DFT results

A surface Y atom (bonded to 5 O, and to F and O of the adsorbate; 1.6 Å below the adsorbate-free surface's top heavy atom) beside the adsorbed product of the step OH* + CF3COOH → O2CCF3* + H2O on (111) facet of Y$_{2}$O$_{3}$ in the bixbyite structure, hydroxylated to 3.1 bridging OH per nm² (adsorbate coverage of 0.52 per nm²) was studied in HSE06 ΔSCF on r2SCAN+rVV10 geometries (remark: its lab check passed, but had no case like this; the product may have lower forms; less sure for a transition metal in a compound), where its binding energy offset of the yttrium 3d5/2 photoemission peak from the substrate's own peak equals 0.28 eV.